Formula & Symmetry & System & Theory & Lowest optical phonon at the zone centre (negative if imaginary) [cm⁻¹] \\
\hline
ZrAg5 & P4/mmm & - & MACE-MPA-0 (machine-learned potential) & 55.42 \\
GeH3Cl & Cmc21 & at 4 GPa & rVV10 & 62.75 \\
Lu3SbO3 & C2/m, monoclinic & - & PBEsol & 53.52 \\
Sn4H8N2S2 & C2/c, monoclinic & - & rVV10 & 23.78 \\